Calculated properties

Formula	Space group	Case	Method	Remark	Result
TiSi3C4	Amm2, orthorhombic	(001)-plane biaxial strain: +2%	GGA-PBEsol	-	ΔE vs. the undeformed cell 8.620 meV/atom; mean in-plane stress (negative in compression) 6.201 GPa
NaSr2AgCl6	R3	-	r²SCAN	-	calculated energy band gap 4.09 eV
Cs3AuI2	I4/mmm, tetragonal	-	GGA-PBEsol	-	harmonic mean of the directional hole effective masses 1.122 m_0; Hill shear modulus 4.44 GPa; modulus of elasticity (Hill average) 11.56 GPa; single-crystal elastic constant C11 15.60 GPa; single-crystal elastic constant C12 11.54 GPa
RbAuICl	Cm, monoclinic	lattice fixed to that of KAuICl	GGA-PBEsol	-	static dielectric constant 3.8
CdNiSnSe4	I-4, tetragonal	-	LDA	not the ground state	near-Fermi-level density of states (DOS, window half-width ≈ 0.2 eV) 0.744 states/eV per atom; spin polarisation near the Fermi level -51.60 %; largest atomic spin magnetic moment 0.999 μB
CsYSe2	R3m, rhombohedral	-	LDA	-	harmonic mean of the directional hole effective masses 0.500 m_0
Al4GeO8	C2/m, monoclinic	-	HSE	-	calculated lowest direct bandgap 6.011 eV
CaZn2Al	R-3m, rhombohedral	-	r2SCAN+D3(BJ)	-	near-Fermi-level density of states (DOS, window half-width ≈ 0.2 eV) 0.398 states/eV per atom; mean carrier speed at the Fermi energy 7.557 10⁵ m/s
antiperovskite Sr3SnO	-	-0.8% uniaxial deformation along [001]	PBEsol+D3	-	lowest optical phonon frequency at Γ (imaginary shown as negative) 87.49 cm⁻¹
B2NP	P3m1	-	WC	-	average volume per atom 8.8 Å^3/atom
KNa2POS3	Cm, monoclinic	-	GGA-PBEsol	-	calculated energy band gap 3.04 eV
Mg2Cu2SnSb	P-4m2, tetragonal	-	GGA-PBEsol	-	theoretical density 5.939 g/cm3; average nearest-neighbor distance ⟨d_NN⟩ 2.663 Å; mean Sn–neighbor distance (4 nearest neighbors) 2.663 Å; mean Sb–neighbor distance (4 nearest neighbors) 2.664 Å
GaAl3N3P	Amm2, orthorhombic	-	r²SCAN	-	formation energy per atom -0.97 eV atom⁻¹
Y2MoO6	I-42m, tetragonal	-	r²SCAN	-	formation energy per atom -3.14 eV atom⁻¹
Ca2Li2SeTeF2	P4mm, tetragonal	-	HISS	-	lowest optical phonon frequency at Γ (imaginary shown as negative) 78.57 cm⁻¹
KLaO2	R-3m	at 5 GPa	GGA-PBEsol	without LO-TO splitting	ω_max(Γ) 434 cm⁻¹